Nb5In2 intermetallic (I4/mmm, No. 139) by r2SCAN+rVV10 → shear elastic modulus 65 GPa, modulus of elasticity 170 GPa
NiGa5 intermetallic (I4/mcm, No. 140) by DFT-PBEsol → crystal density 7.23 g cm⁻³, signed distance to the hull of all other phases (positive above) -4 meV atom⁻¹, DOS(EF) 0.22 per eV per atom
hafnium titanium oxide (HfTi2O6) (C2/m, No. 12), (10-1)-oriented surface by DFT (r2SCAN) → ionization potential 7.2 eV
HfGeO4 (I41/a), (001) surface by DFT (r2SCAN) → ionization potential 7.9 eV